compound & space group & system & functional & remark & result \\
\hline
CuPt-ordered In$_2$PAs & - & (11-20)-oriented surface, 6.3 Å film & GGA-PBE & - & VBM depth below vacuum 5.03 eV \\
monoclinic GeSi$_{11}$ & Cm, no. 8 & $\mathrm{V_{Si}}^{0}$ (site 11 of 11), 36-atom cell & HSE03 & doubtful & net spin magnetic moment per cell 2 μB; largest atomic spin magnetic moment 0.200 μB \\
monoclinic NbTaYLaO$_8$ & C2, no. 5 & - & GGA-PBEsol & - & average volume per atom 12.8 Å3/atom \\
BaSrTi2O6 & I4mm & neutral O vacancy (6-fold site), 40-atom cell, from the pure elements & SevenNet-0 (machine-learned potential) & - & formation energy E$_f$ 4.77 eV \\